DFT results

We ran r²SCAN+SOC on Zr substituting for Ca (Zr_Ca) in tetragonal CaMgLa₂ intermetallic (space group P4/mmm) (substitution level 1/8) and found that its substitution energy E_sub is 1.0 eV.

We ran r²SCAN on Pb substituting for vanadium (Pb_V) in B2 VRu (substitution level 1/16) and found that its substitution energy E_sub is 1.9 eV.

When Mg substituting for Ca in RbCaH2F (space group P4/mmm) (1 in 6) is calculated with DFT-LDA (remark: doubtful: it includes the strain energy of another functional's geometry), the substitution energy E_sub is 0.9 eV.

We ran r²SCAN on Fe substituting for Co (Fe_Co) (next to 2 Co, 6 Ni and 4 Pt) in tetragonal Co₃Pt₂Ni₃ intermetallic (space group P4̄m2) (substitution level 1/12) (remark: doubtful: it includes the strain energy of another functional's geometry) and found that its substitution energy E_sub is -0.4 eV.

We ran r²SCAN on Lu substituting for La in LaRuFeP2 (space group I-4m2) (1 in 5) and found that its substitution energy E_sub is 0.9 eV.

When Br substituting for S (site 4 of 4) in Ta2NbWS8 (space group Pmm2) (1 in 32) is calculated with rVV10, the substitution energy E_sub is -0.1 eV.

When Mn substituting for Co (Mn_Co) in tetragonal cobalt hafnium silicide Co₂HfSi₂ (space group I4/mmm) (substitution level 1/10) is calculated with GGA-PBEsol, the substitution energy E_sub is 0.7 eV.

When B substituting for Ge in orthorhombic CuGeO3 (space group Pmma) (1 in 8) is calculated with DFT-LDA (remark: not the ground state; doubtful: it includes the strain energy of another functional's geometry), the substitution energy E_sub is -0.9 eV.